Within r²SCAN+rVV10, one triplet O2 molecule in SnO2 in non-crystalline form (site of lowest insertion energy in one supercell, nearest atom of the unperturbed glass 1.28 Å from its center, tightest contact O–O 2.34 Å) (remark: not checked against measurements; a learned potential made the glass; bonds of the glass change; the search can miss sites where the gas takes an electron or reacts) is found to have an energy of solution from the gas phase (negative if energetically favourable) of 0.99 eV and a vibrational zero-point contribution to the solution energy E_sol of 0.06 eV.

a free-standing β-Ga2O3 (100) slab (C2/m phase) with 6 cation layers (indexed on a 12.2 × 3.0 × 5.8 Å cell, 2×1 cell, bare, doped with 1 Sn for Ga and 1 N for O per 35 Å² cell, dopants in the outermost cation layer) was studied in r²SCAN+rVV10 (remark: not checked against measurements), where its shortest d(Sn–N) equals 2.01 Å and its average bond vector change in regions remote from the dopants equals 0.00 Å.